Simulation summary

r2SCAN+rVV10 run on cubic NaAuBi [F4̄3m, No. 216] finished: volume = 25.3 Å³/atom
HSE06 with spin-orbit coupling run on rhombohedral Rb₂TlBiO₃ [R3m, No. 160] finished: uniaxial spin fraction at the CB edge (HSE06) = 50 %, HSE06 spin-splitting energy ΔE at the CBM = 0.000 meV, fraction of the valence-band-edge spin texture along a single axis (HSE06) = 50 %, VB-edge spin splitting Δv from HSE06 = 13 meV, HSE06 Rashba coefficient αR at the CBM = 0.06 eV Å, HSE06 Rashba coefficient αR at the VBM = 0.41 eV Å
DFT (PBEsol) run on CaMg6ZrB4 [P3m1] finished: magnetic moment per atom = 0.00 μ_B/atom
DFT (r2SCAN) run on cubic ZrB₁₂ [Fm3̄m, No. 225] finished: ρ = 3.63 g/cm^3, decomposition energy (negative if stable) = 17 meV atom⁻¹, cohesive energy = 6.38 eV per atom, density of states at the Fermi level = 0.10 per eV per atom [experiment: density 3.7 g/cm³ (UB12 type, theoretical, from lattice)]
vdW-DF3-opt2 run on monoclinic Tl₃SCl [C2/m, No. 12] finished: ρ = 7.43 g/cm^3, decomposition energy (negative if stable) = 53 meV atom⁻¹
DFT (r2SCAN) run on Li2PdH4 [I4/mmm] finished: ρ = 3.13 g/cm^3, decomposition energy (negative if stable) = 16 meV atom⁻¹
r2SCAN+rVV10 run on rhombohedral AuCrS₂ [R3̄m, No. 166] finished: electron density-of-states effective mass = 2.08 mₑ, m*e along the lightest axis = 0.53 mₑ, effective electron mass mn* in the direction of largest mass = 0.72 mₑ, energy separation to the next conduction band at the CBM = 0.80 eV, hole density-of-states effective mass = 1.10 mₑ, smallest principal effective mass of holes = 0.49 mₑ
DFT (r2SCAN) run on tetragonal La₃Ni₂B₂N₃ [I4/mmm, No. 139] finished: magnetic moment per atom = 0.00 μ_B/atom
hybrid DFT (HSE06) run on orthorhombic K₃NbTe₃Se [Pnma, No. 62] finished: calculated band gap = 1.99 eV
PBEsol, quasi-harmonic to first order run on rhombohedral LiFe₃NiP₁₂ [R3̄, No. 148] finished: average linear thermal expansion coefficient at 300 K (PBEsol) = 9.3 ppm/K, average linear thermal expansion coefficient from 300 to 1000 K calculated with PBEsol = 10.5 ppm/K, Grüneisen γ (PBEsol, 300 K) = 1.68, isochoric thermal pressure coefficient at 300 K calculated with the PBEsol functional = 4.36 MPa/K
DFT (r2SCAN) run on hexagonal LiSrAs [P6̄m2, No. 187] finished: ΔEf = -1.12 eV per atom
r2SCAN+rVV10 run on tetragonal Ca₄Ga₂N₃H [P4mm, No. 99] finished: volume = 15.4 Å³/atom
r2SCAN+rVV10 run on orthorhombic CsAgO [Cmcm, No. 63] finished: modulus of rigidity = 5.6 GPa, elastic modulus = 15.7 GPa
PBEsol, harmonic run on La2YAl [Cmcm] finished: PBEsol frequency of the lowest zone-center optical mode (imaginary given as negative) = 38 1/cm, highest Γ-point phonon frequency without LO-TO splitting (PBEsol) = 234 1/cm, PBEsol frequency of the softest cell-doubling mode (negative values denote imaginary modes) = 11 1/cm, PBEsol minimum phonon frequency ω_min (negative if imaginary, otherwise set to 0) = 0 1/cm, upper edge of the PBEsol phonon spectrum = 234 1/cm, average phonon frequency (PBEsol) = 111 1/cm
hybrid DFT (HSE06) run on tetragonal KMn₂AsSe [I4mm, No. 107] finished: calculated Eg^dir = 1.97 eV
HSE06, on the structure from r2SCAN, of the electrons alone, at long wavelengths run on orthorhombic Rb₃LuGe₃O₉ [P2₁2₁2₁, No. 19] finished: HSE06 refractive index = 1.619, birefringence Δn calculated with HSE06 = 0.042
hybrid DFT (HSE06) run on delta-LiAlO₂ finished: calculated Eg^dir = 8.32 eV
rev-vdW-DF2 run on monoclinic ThSe₂ [P2₁/m, No. 11] finished: ρ = 8.52 g/cm^3, decomposition energy (negative if stable) = 12 meV atom⁻¹ [experiment: ThSe2 (Pnma): density 8.5 g/cm³]
DFT (r2SCAN) run on KCuTe [P63/mmc] (remark: without LO-TO splitting) finished: highest Γ-point phonon frequency = 177 1/cm
DFT (r2SCAN) run on trigonal CaMnZnP₂ [P3m1, No. 156] finished: electron density-of-states effective mass = 1.71 mₑ, m*e along the lightest axis = 0.61 mₑ, effective electron mass mn* in the direction of largest mass = 2.24 mₑ, energy separation to the next conduction band at the CBM = 0.26 eV, hole density-of-states effective mass = 0.68 mₑ, smallest principal effective mass of holes = 0.37 mₑ
DFT (r2SCAN) run on L12 Fe₃Ga [Pm3̄m, No. 221] finished: largest atomic magnetic moment = 2.60 Bohr magnetons, saturation magnetic polarisation Js = 1.75 T, spin polarization ratio at the Fermi energy (absolute value) = 48 %, magnetic energy difference ΔE = E_other − EFM (lowest-energy other order) = 155 meV per magnetic atom [experiment: Fe3Ga (Fm-3m): ordered moment 1.5 μB (for Fe, 298 K, site A)]
r2SCAN, from the optical spectrum run on tetragonal SrNi₂Ge₂ [I4/mmm, No. 139] finished: plasma frequency ωp of the free electrons = 5.18 eV
r2SCAN+rVV10 run on orthorhombic NiSO₄ [Cmcm, No. 63] finished: ΔEf = -1.46 eV per atom [experiment: formation enthalpy -873.2 kJ/mol, or -1.508 eV/atom (orthorhombic, 298 K)]
DFT (r2SCAN) run on orthorhombic HfTiNi [Fmmm, No. 69] finished: volume = 16.2 Å³/atom
DFT (r2SCAN) run on Cs2I3(HF2) [C2/m] finished: electronic part of the relative permittivity at the r²SCAN level = 3.13
r2SCAN, of the electrons alone, at long wavelengths run on monoclinic Na₃NbO₄ [C2/m, No. 12] finished: n = 1.789, birefringence = 0.111
r2SCAN+rVV10 run on orthorhombic NaLi₂Zn₃P₃ [Imm2, No. 44] finished: largest squared coupling factor of the longitudinal thickness mode = 16.2 %, largest d33 over all crystal orientations = 27.8 pC/N, maximum longitudinal piezoelectric stress coefficient = 1.69 C m⁻², highest longitudinal piezoelectric g constant = 133.0 mV m/N, hydrostatic piezoelectric charge coefficient = 3.1 pC/N, largest shear piezoelectric strain constant = 58.1 pC/N
DFT (LDA) run on rhombohedral Pt₅Sn₂Bi₄ [R3̄m, No. 166] finished: magnetic moment per atom = 0.00 μ_B/atom
DFT (r2SCAN) run on monoclinic NbMoO₅(OH) [P2₁, No. 4] finished: calculated band gap = 2.83 eV
DFT (r2SCAN) run on R-Nb2O5 [C2/m] finished: ρ = 4.50 g/cm^3, decomposition energy (negative if stable) = 8 meV atom⁻¹, cohesive energy = 6.75 eV per atom [experiment: Nb2O5 (phase not stated): density 4.47 g/cm³ (given as specific gravity), cohesive energy 6.85 eV per atom (atomization enthalpy at 298 K, from measured heats, thermochemical cycle)]
r2SCAN+rVV10 run on orthorhombic ordered Sr₀.₅Ca₀.₅Ga₃ [Imm2, No. 44] finished: volume = 21.3 Å³/atom
DFT (r2SCAN) run on orthorhombic LiZn₄GaO₆ [C222, No. 21] finished: magnetic moment per atom = 0.00 μ_B/atom